{"formula": "TaW", "sg": "R-3m", "xc": "PET-OMat-S (machine-learned potential)", "enthalpy of formation [eV per atom]": -0.07}
{"formula": "CoRuAl2", "sg": "P4/mmm, no. 123", "xc": "PBE", "enthalpy of formation [eV per atom]": -0.61}
{"formula": "IrRhAg6", "sg": "P-6m2, no. 187", "xc": "vdW-DF2", "remark": "doubtful: it includes the strain energy of another functional's geometry", "enthalpy of formation [eV per atom]": 0.37}
{"formula": "Li6S2HI", "sg": "C2, no. 5", "xc": "MACE-MPA-0 (machine-learned potential)", "enthalpy of formation [eV per atom]": -1.03}
{"formula": "PbSn2Se3", "sg": "P-3m1, no. 164", "xc": "PBE", "enthalpy of formation [eV per atom]": -0.48}
{"formula": "InGaAlP3", "sg": "P3m1, no. 156", "xc": "PBE", "remark": "doubtful: it includes the strain energy of another functional's geometry", "enthalpy of formation [eV per atom]": -0.39}
{"formula": "BaSrGe6", "sg": "Fm-3m", "xc": "r²SCAN", "enthalpy of formation [eV per atom]": -0.01}
{"formula": "Pt2GeSi", "sg": "Pm, no. 6", "xc": "PBEsol", "remark": "doubtful: it includes the strain energy of another functional's geometry", "enthalpy of formation [eV per atom]": -0.54}